{"formula": "Cd3Be3S2Se4", "sg": "P3m1, no. 156", "xc": "PET-OMat-S (machine-learned potential)", "energy of formation [eV/atom]": -0.61}
{"formula": "SrZn3S4", "sg": "P4/mmm, no. 123", "xc": "DFT (LDA)", "energy of formation [eV/atom]": -0.89}
{"formula": "Lu2AsTe", "sg": "R-3m, no. 166", "xc": "AM05", "energy of formation [eV/atom]": -1.38}
{"formula": "ordered Ba0.5Sr0.5Au", "sg": "P4/mmm, no. 123", "xc": "hybrid DFT (HSE06)", "energy of formation [eV/atom]": -0.66}
{"formula": "InAl4N2P3", "sg": "R3m", "xc": "DFT (LDA)", "energy of formation [eV/atom]": -0.62}
{"formula": "Ta2RuRh", "sg": "Fm-3m, no. 225", "xc": "DFT (r2SCAN)", "energy of formation [eV/atom]": -0.28}
{"formula": "AgPbAlTe3", "sg": "Cm, no. 8", "xc": "r2SCAN+rVV10", "energy of formation [eV/atom]": -0.32}
{"formula": "Ag2HgGeSe2Te2", "sg": "Fmm2", "xc": "PET-OMAD-S (machine-learned potential)", "energy of formation [eV/atom]": -0.10}
{"formula": "La2Se3 (lanthanum sesquiselenide)", "sg": "R-3c, no. 167", "xc": "AM05", "energy of formation [eV/atom]": -1.92, "experiment": "La2Se3 (I-43d): formation enthalpy = -223 kcal/mol (298 K)"}
{"formula": "GaAl3As2Bi2", "sg": "P3m1, no. 156", "xc": "DFT (PBEsol)", "energy of formation [eV/atom]": -0.07}
{"formula": "TaW3N4", "sg": "Cmm2, no. 35", "xc": "optPBE-vdW", "remark": "doubtful: it includes the strain energy of another functional's geometry", "energy of formation [eV/atom]": -0.45}
{"formula": "Cd2Hg2SeSTe2", "sg": "Pm, no. 6", "xc": "DFT (r2SCAN)", "energy of formation [eV/atom]": -0.42}
{"formula": "NbTiGe", "sg": "P-62m, no. 189", "xc": "DFT (PBEsol)", "energy of formation [eV/atom]": -0.62}
{"formula": "LiAu2Si", "sg": "Fm-3m, no. 225", "xc": "RPA@r2SCAN", "energy of formation [eV/atom]": -0.19}
{"formula": "CuAgZnSiSTe3", "sg": "P1, no. 1", "xc": "DFT (PBEsol)", "energy of formation [eV/atom]": -0.20}
{"formula": "Zr4N3", "sg": "Cmmm, no. 65", "xc": "PET-OMAD-S (machine-learned potential)", "energy of formation [eV/atom]": -1.77}